Simulation summary

At the RPBE level, CO on unpassivated TaC(100) (molecular adsorption, coverage 0.78 nm⁻²) shows a shortest adsorbate–surface C–Ta distance of 2.17 angstrom.